First-principles data

* gas-phase protolysis Si(CH3)3(N(CH3)2) + CH3OH → Si(CH3)2(N(CH3)2)(OCH3) + CH4: transition-state theory with Eckart tunneling on PBE0-D3(BJ)//ωB97X-D3(BJ) (remark: the same calculation in ωB97M-V missed its lab check on rates) log10 k_HPL at 100 °C (k in cm³/molecule/s) -39.3, log10 k_HPL at 200 °C (k in cm³/molecule/s) -34.3, log10 k_HPL at 300 °C (k in cm³/molecule/s) -30.9, log10 k_HPL at 400 °C (k in cm³/molecule/s) -28.5
* gas-phase conversion of WO2Cl2 to WO2(HCOO)Cl via protonolysis by HCOOH with release of HCl: transition-state theory with Eckart tunneling on r²SCAN-D4//ωB97X-D3(BJ) (remark: the same calculation in ωB97M-V missed its lab check on rates; a lower saddle may exist) log10 k_HPL at 100 °C (k in cm³/molecule/s) -18.5, log10 k_HPL at 200 °C (k in cm³/molecule/s) -17.5, log10 k_HPL at 300 °C (k in cm³/molecule/s) -16.9, log10 k_HPL at 400 °C (k in cm³/molecule/s) -16.4
* formation of WF4 and CO2 from WOF4 and CO by gas-phase O-atom transfer: transition-state theory with Eckart tunneling on PBE0-D3(BJ)//ωB97X-D3(BJ) (remark: the same calculation in ωB97M-V missed its lab check on rates; part of the path wasn't followed, so the barrier may be higher; a far lower saddle may exist) log10 k_HPL at 100 °C (k in cm³/molecule/s) -33.6, log10 k_HPL at 200 °C (k in cm³/molecule/s) -29.4, log10 k_HPL at 300 °C (k in cm³/molecule/s) -26.6, log10 k_HPL at 400 °C (k in cm³/molecule/s) -24.6
* the gas-phase protolysis Ir(acac)3 + HCl → Ir(acac)2Cl + Hacac, Hacac: acetylacetone (enol), acac: acetylacetonate: transition-state theory with Eckart tunneling on ωB97M-V//ωB97X-D3(BJ) (remark: this method missed its lab check on rates) log10 k_HPL at 100 °C (k in cm³/molecule/s) -28.7, log10 k_HPL at 200 °C (k in cm³/molecule/s) -25.4, log10 k_HPL at 300 °C (k in cm³/molecule/s) -23.2, log10 k_HPL at 400 °C (k in cm³/molecule/s) -21.6
* abstraction reaction SiH2I2 + Cl → SiHI2 + HCl in the gas phase: transition-state theory with Eckart tunneling on r²SCAN-D4//ωB97X-D3(BJ) (remark: a lower saddle may exist; overstated, as the saddle lies below the reactants) log10 k_HPL at 100 °C (k in cm³/molecule/s) -9.9, log10 k_HPL at 200 °C (k in cm³/molecule/s) -10.1, log10 k_HPL at 300 °C (k in cm³/molecule/s) -10.3, log10 k_HPL at 400 °C (k in cm³/molecule/s) -10.5
* gas-phase abstraction Ru(chd)(CO)3 + CH3 → Ru(cyclo[CH2CHCHCHCHCH])(CO)3 + CH4, chd: 1,3-cyclohexadiene: transition-state theory with Eckart tunneling on PBE0-D3(BJ)//ωB97X-D3(BJ) (remark: not checked against measurements) log10 k_HPL at 100 °C (k in cm³/molecule/s) -15.0, log10 k_HPL at 200 °C (k in cm³/molecule/s) -14.6, log10 k_HPL at 300 °C (k in cm³/molecule/s) -14.3, log10 k_HPL at 400 °C (k in cm³/molecule/s) -14.1
* reaction Ni(CH2CHCH2)2(g) + SiH4(g) → Ni(CH2CHCH2)(SiH3)(g) + CH3CHCH2(g): transition-state theory with Eckart tunneling on r²SCAN-D4//ωB97X-D3(BJ) (remark: not checked against measurements) log10 k_HPL at 100 °C (k in cm³/molecule/s) -22.1, log10 k_HPL at 200 °C (k in cm³/molecule/s) -18.7, log10 k_HPL at 300 °C (k in cm³/molecule/s) -16.7, log10 k_HPL at 400 °C (k in cm³/molecule/s) -15.8
* the gas-phase ligand exchange Ru(C2H5)Cp(CO)2 + SiH3N(CH3)2 → Ru(N(CH3)2)Cp(CO)2 + SiH3CH2CH3: transition-state theory with Eckart tunneling on PBE0-D3(BJ)//ωB97X-D3(BJ) (remark: not checked against measurements; part of the path wasn't followed, so the barrier may be higher) log10 k_HPL at 100 °C (k in cm³/molecule/s) -50.3, log10 k_HPL at 200 °C (k in cm³/molecule/s) -43.2, log10 k_HPL at 300 °C (k in cm³/molecule/s) -38.5, log10 k_HPL at 400 °C (k in cm³/molecule/s) -35.2
* gas-phase reaction HCl + SiH(NH2)3 → H2 + SiCl(NH2)3, second reactant: a molecular model of a hydride on nitride; surface modeled: silicon nitride: transition-state theory with Eckart tunneling on r²SCAN-D4//ωB97X-D3(BJ) (remark: not checked against measurements) log10 k_HPL at 100 °C (k in cm³/molecule/s) -23.6, log10 k_HPL at 200 °C (k in cm³/molecule/s) -21.4, log10 k_HPL at 300 °C (k in cm³/molecule/s) -20.0, log10 k_HPL at 400 °C (k in cm³/molecule/s) -19.0
* gas-phase reaction MoO2Br2 + Si(OH)2(OSiH3)2 → MoO(OSi(OH)(OSiH3)2)(OH)Br2, second reactant: a molecular model of a geminal silanol; surface modeled: silica: transition-state theory with Eckart tunneling on ωB97M-V//ωB97X-D3(BJ) (remark: not checked against measurements) log10 k_HPL at 100 °C (k in cm³/molecule/s) -25.9, log10 k_HPL at 200 °C (k in cm³/molecule/s) -24.2, log10 k_HPL at 300 °C (k in cm³/molecule/s) -23.0, log10 k_HPL at 400 °C (k in cm³/molecule/s) -22.2
* reaction BCl3(g) + Si2Cl6(g) → BCl2SiCl3(g) + SiCl4(g): transition-state theory with Eckart tunneling on r²SCAN-D4//ωB97X-D3(BJ) (remark: not checked against measurements) log10 k_HPL at 100 °C (k in cm³/molecule/s) -49.2, log10 k_HPL at 200 °C (k in cm³/molecule/s) -42.0, log10 k_HPL at 300 °C (k in cm³/molecule/s) -37.3, log10 k_HPL at 400 °C (k in cm³/molecule/s) -33.9
* the gas-phase ligand exchange ZrCl4 + SiH2I2 → ZrCl3I + SiH2ClI: transition-state theory with Eckart tunneling on r²SCAN-D4//ωB97X-D3(BJ) (remark: not checked against measurements) log10 k_HPL at 100 °C (k in cm³/molecule/s) -26.1, log10 k_HPL at 200 °C (k in cm³/molecule/s) -23.7, log10 k_HPL at 300 °C (k in cm³/molecule/s) -22.1, log10 k_HPL at 400 °C (k in cm³/molecule/s) -21.0
* gas-phase silylation Pt(acac)2 + SiH4 → Pt(SiH3)(acac) + Hacac, Hacac: acetylacetone (enol), acac: acetylacetonate: transition-state theory with Eckart tunneling on PW6B95-D3(BJ)//ωB97X-D3(BJ) (remark: not checked against measurements; a far lower saddle may exist) log10 k_HPL at 100 °C (k in cm³/molecule/s) -27.8, log10 k_HPL at 200 °C (k in cm³/molecule/s) -24.4, log10 k_HPL at 300 °C (k in cm³/molecule/s) -22.2, log10 k_HPL at 400 °C (k in cm³/molecule/s) -20.6
* the gas-phase abstraction TiF4 + H → TiF3 + HF: transition-state theory with Eckart tunneling on PBE0-D3(BJ)//ωB97X-D3(BJ) (remark: not checked against measurements) log10 k_HPL at 100 °C (k in cm³/molecule/s) -20.3, log10 k_HPL at 200 °C (k in cm³/molecule/s) -18.1, log10 k_HPL at 300 °C (k in cm³/molecule/s) -16.7, log10 k_HPL at 400 °C (k in cm³/molecule/s) -15.7
* the gas-phase protolysis TiF4 + CH3OH → Ti(CH3O)F3 + HF: transition-state theory with Eckart tunneling on ωB97M-V//ωB97X-D3(BJ) (remark: this method missed its lab check on rates) log10 k_HPL at 100 °C (k in cm³/molecule/s) -16.3, log10 k_HPL at 200 °C (k in cm³/molecule/s) -15.7, log10 k_HPL at 300 °C (k in cm³/molecule/s) -15.3, log10 k_HPL at 400 °C (k in cm³/molecule/s) -15.0
* the gas-phase ligand exchange IrF6 + BCl3 → IrClF5 + BCl2F: transition-state theory with Eckart tunneling on ωB97M-V//ωB97X-D3(BJ) (remark: not checked against measurements; strong spin-orbit coupling is left out) log10 k_HPL at 100 °C (k in cm³/molecule/s) -20.9, log10 k_HPL at 200 °C (k in cm³/molecule/s) -19.4, log10 k_HPL at 300 °C (k in cm³/molecule/s) -18.3, log10 k_HPL at 400 °C (k in cm³/molecule/s) -17.6